Calculated properties

r²SCAN run on amorphous In-Ga oxide (In:Ga = 1:1), Ga atom (bonded to 4 O; 3.78 Å from the defect) at an O vacancy (charge 0; the missing O was bonded to 1 In and 2 Ga; nearest metals Ga at 1.5 Å, Ga at 1.6 Å, In at 2.3 Å, In at 3.5 Å and Ga at 3.6 Å) (remark: such values missed their lab check; a learned potential made the glass; includes a lasting rearrangement of the glass) finished: nuclear quadrupole coupling constant C_Q of ⁷¹Ga = 25.0 MHz, quadrupolar asymmetry parameter ηQ = 0.61
r²SCAN run on amorphous-phase InGaZnO4, Ga atom (bonded to 4 O at 1.84 to 1.90 Å) (the lower in coupling of 2 such), quenched structure 3, no defects (remark: such values missed their lab check; a learned potential made the glass; the sign means little, as η is near 1) finished: nuclear quadrupole coupling constant C_Q of ⁷¹Ga = 6.3 MHz, quadrupolar asymmetry parameter ηQ = 0.94
LAK on r²SCAN geometries run on amorphous Ga2O3, Ga atom (bonded to 6 O; to 5 O without the defect; 3.71 Å from the defect) at an O vacancy (charge 0; the missing O was bonded to 3 Ga; nearest metals Ga at 1.4 Å, Ga at 1.5 Å, Ga at 2.3 Å, Ga at 3.2 Å and Ga at 3.6 Å) (remark: such values missed their lab check; a learned potential made the glass) finished: nuclear quadrupole coupling constant C_Q of ⁷¹Ga = 17.7 MHz
LAK on r²SCAN geometries run on a-InGaZnO (In:Ga:Zn = 1:4:1), Ga atom (neighbours O at 1.81, 1.86, 1.87 and 2.00 Å; nearest metal Ga at 2.88 Å; 2.45 Å from the defect) at an O vacancy (charge +2; the missing O was bonded to 1 In and 2 Ga; nearest metals Ga at 2.4 Å, In at 2.5 Å, Ga at 2.9 Å, Ga at 2.9 Å and Ga at 3.3 Å) (remark: such values missed their lab check; a learned potential made the glass) finished: nuclear quadrupole coupling constant C_Q of ⁷¹Ga = 51.9 MHz, quadrupolar asymmetry parameter ηQ = 0.46
r²SCAN run on a-InGaZnO (In:Ga:Zn = 1:2:1), Ga atom (bonded to 5 O; to 4 O without the defect; 3.62 Å from the defect) at an O vacancy (charge +2; the missing O was bonded to 3 Ga; nearest metals Ga at 2.5 Å, Ga at 2.6 Å, Ga at 2.8 Å, Zn at 3.5 Å and Ga at 3.6 Å) (remark: such values missed their lab check; a learned potential made the glass; includes a lasting rearrangement of the glass) finished: nuclear quadrupole coupling constant C_Q of ⁷¹Ga = -14.9 MHz, quadrupolar asymmetry parameter ηQ = 0.41
r²SCAN run on a-InGaZnO (In:Ga:Zn = 3:1:2), Ga atom (bonded to 4 O; 3.80 Å from the defect) at interstitial H (charge +1; as a hydroxyl; nearest metals Zn at 2.2 Å, Ga at 2.5 Å, Ga at 2.8 Å, Zn at 2.8 Å and In at 3.0 Å) (remark: such values missed their lab check; a learned potential made the glass) finished: nuclear quadrupole coupling constant C_Q of ⁷¹Ga = 12.2 MHz, quadrupolar asymmetry parameter ηQ = 0.52
LAK on r²SCAN geometries run on a-InGaZnO (In:Ga:Zn = 1:1:2), Ga atom (bonded to 4 O; 3.46 Å from the defect) at interstitial H (charge -1; as a hydroxyl; nearest metals In at 2.5 Å, In at 2.6 Å, Zn at 2.6 Å, Zn at 2.8 Å and In at 2.9 Å) (remark: such values missed their lab check; a learned potential made the glass; metals trap two of the electrons, and in HSE06 such forms are almost never as stable as charge +1) finished: nuclear quadrupole coupling constant C_Q of ⁷¹Ga = 13.1 MHz
HSE06 on r²SCAN geometries run on amorphous In-Ga oxide (In:Ga = 3:1), Ga atom (with a share of the trapped electrons; neighbours O at 1.86, 1.87 and 1.99 Å; nearest metal In at 2.79 Å; 1.6 Å from the defect) at an O vacancy (charge 0; the missing O was bonded to 3 In and 1 Ga; nearest metals Ga at 1.6 Å, In at 1.9 Å, In at 2.4 Å, In at 2.5 Å and In at 3.7 Å) (remark: such values missed their lab check; a learned potential made the glass) finished: nuclear quadrupole coupling constant C_Q of ⁷¹Ga = 20.8 MHz, quadrupolar asymmetry parameter ηQ = 0.64
LAK on r²SCAN geometries run on amorphous GaZnO_x (Ga/Zn = 5/1), Ga atom (bonded to 5 O; 3.58 Å from the defect) at an O vacancy holding one H (charge -1; as H on metal; the missing O was bonded to 3 Ga; nearest metals Ga at 1.6 Å, Ga at 1.8 Å, Ga at 2.1 Å, Ga at 3.4 Å and Ga at 3.4 Å) (remark: such values missed their lab check; a learned potential made the glass; metals trap two of the electrons, and in HSE06 such forms are almost never as stable as charge +1) finished: nuclear quadrupole coupling constant C_Q of ⁷¹Ga = -13.6 MHz
HSE06 on r²SCAN geometries run on a-InGaZnO (In:Ga:Zn = 2:1:1), Ga atom (with a share of the trapped electrons; neighbours O at 1.86, 1.93 and 1.97 Å; nearest metal In at 2.76 Å; 3.13 Å from the defect) at interstitial H (charge -1; as a hydroxyl; nearest metals Zn at 2.5 Å, Ga at 2.8 Å, In at 2.8 Å, In at 3.0 Å and In at 3.0 Å) (remark: such values missed their lab check; a learned potential made the glass; it may ionize in a larger cell; metals trap two of the electrons, and in HSE06 such forms are almost never as stable as charge +1) finished: nuclear quadrupole coupling constant C_Q of ⁷¹Ga = -19.6 MHz, quadrupolar asymmetry parameter ηQ = 0.63
r²SCAN run on amorphous Ga-Zn oxide (Ga:Zn = 1:2), Ga atom (bonded to 4 O; 3.39 Å from the defect) at interstitial H (charge -1; as H on metal; nearest metals Zn at 1.6 Å, Zn at 1.8 Å, Zn at 2.8 Å, Zn at 3.2 Å and Ga at 3.3 Å) (remark: such values missed their lab check; a learned potential made the glass; usually not the lowest form at this charge; includes a lasting rearrangement of the glass) finished: nuclear quadrupole coupling constant C_Q of ⁷¹Ga = 20.0 MHz, quadrupolar asymmetry parameter ηQ = 0.29
LAK on r²SCAN geometries run on amorphous GaZnO_x (Ga/Zn = 1/1), Ga atom (bonded to 5 O; 3.73 Å from the defect) at an O vacancy (charge 0; the missing O was bonded to 1 Ga and 3 Zn; nearest metals Ga at 1.6 Å, Zn at 1.8 Å, Zn at 2.5 Å, Zn at 2.7 Å and Ga at 3.6 Å) (remark: such values missed their lab check; a learned potential made the glass) finished: nuclear quadrupole coupling constant C_Q of ⁷¹Ga = 13.7 MHz
r²SCAN run on a-InGaZnO (In:Ga:Zn = 4:2:3), Ga atom (bonded to 5 O; 3.82 Å from the defect) at an O vacancy holding two H (charge +2; as one H on metal and a hydroxyl; the missing O was bonded to 3 In and 1 Zn; nearest metals In at 2.0 Å, Zn at 2.1 Å, In at 2.3 Å, In at 2.7 Å and Ga at 3.1 Å) (remark: such values missed their lab check; a learned potential made the glass) finished: nuclear quadrupole coupling constant C_Q of ⁷¹Ga = 7.0 MHz, quadrupolar asymmetry parameter ηQ = 0.45
HSE06 on r²SCAN geometries run on a-InGaZnO (In:Ga:Zn = 1:3:2), Ga atom (bonded to 4 O; 3.49 Å from the defect) at an O vacancy holding one H (charge -1; as H on metal; the missing O was bonded to 1 In and 2 Ga; nearest metals Ga at 1.5 Å, Ga at 1.7 Å, In at 2.7 Å, Zn at 3.1 Å and In at 3.5 Å) (remark: such values missed their lab check; a learned potential made the glass; metals trap two of the electrons, and in HSE06 such forms are almost never as stable as charge +1) finished: nuclear quadrupole coupling constant C_Q of ⁷¹Ga = -14.7 MHz
HSE06 on r²SCAN geometries run on a-InGaZnO (In:Ga:Zn = 4:1:1), Ga atom (bonded to 5 O at 1.88 to 2.11 Å), quenched structure 3, no defects (remark: such values missed their lab check; a learned potential made the glass; the sign means little, as η is near 1) finished: nuclear quadrupole coupling constant C_Q of ⁷¹Ga = -6.7 MHz
HSE06 on r²SCAN geometries run on a-InGaZnO (In:Ga:Zn = 2:3:1), Ga atom (bonded to 4 O; 3.52 Å from the defect) at an O vacancy holding two H (charge +2; as one H on metal and a hydroxyl; the missing O was bonded to 1 In and 2 Ga; nearest metals Ga at 2.0 Å, In at 2.0 Å, Ga at 2.5 Å, Zn at 3.5 Å and Ga at 3.5 Å) (remark: such values missed their lab check; a learned potential made the glass) finished: nuclear quadrupole coupling constant C_Q of ⁷¹Ga = 10.1 MHz
LAK on r²SCAN geometries run on amorphous In-Ga oxide (In:Ga = 1:5), Ga atom (with a share of the trapped electrons; neighbours O at 1.88, 1.97 and 2.02 Å; H at 1.71 Å; nearest metal In at 2.59 Å; 1.71 Å from the defect) at an O vacancy holding one H (charge -1; as H on metal; the missing O was bonded to 3 Ga; nearest metals Ga at 1.8 Å, Ga at 1.9 Å, Ga at 2.2 Å, Ga at 3.3 Å and Ga at 3.9 Å) (remark: such values missed their lab check; a learned potential made the glass; metals trap two of the electrons, and in HSE06 such forms are almost never as stable as charge +1) finished: nuclear quadrupole coupling constant C_Q of ⁷¹Ga = 16.1 MHz, quadrupolar asymmetry parameter ηQ = 0.74
r²SCAN run on amorphous In-Ga-Zn oxide (In:Ga:Zn = 2:2:1), Ga atom (bonded to 5 O; 3.66 Å from the defect) at interstitial H (charge +1; as a hydroxyl; nearest metals Ga at 2.4 Å, In at 2.5 Å, Ga at 2.5 Å, Zn at 2.6 Å and Ga at 2.9 Å) (remark: such values missed their lab check; a learned potential made the glass) finished: nuclear quadrupole coupling constant C_Q of ⁷¹Ga = -8.4 MHz, quadrupolar asymmetry parameter ηQ = 0.25
r²SCAN run on amorphous GaZnO_x (Ga/Zn = 1/5), Ga atom (bonded to 4 O; 3.81 Å from the defect) at an O vacancy (charge +2; the missing O was bonded to 1 Ga and 3 Zn; nearest metals Zn at 2.1 Å, Zn at 2.2 Å, Zn at 2.3 Å, Ga at 2.4 Å and Zn at 3.5 Å) (remark: such values missed their lab check; a learned potential made the glass; includes a lasting rearrangement of the glass) finished: nuclear quadrupole coupling constant C_Q of ⁷¹Ga = 16.4 MHz, quadrupolar asymmetry parameter ηQ = 0.32